With HSE06, we obtain for a VRu4Ge3(100) slab [I4/mmm] (10.6 Å thick) a maximum local spin moment of 1.333 μ_B.
Calculations on a nanosheet of CuP2BiSe6 [R-3] (1-layer-thick film) with vdW-DF-cx (remark: doubtful) yield an E_vac − E_CBM of 4.34 eV.
With OFR2, we obtain for SrPt2In2 [P21/m] a computed band gap E_g of 0.00 eV.
Calculations on Mo4Cr3WMn4Al4 [P-43m] with PBEsol+DMFT yield a computed band gap E_g of 0.00 eV.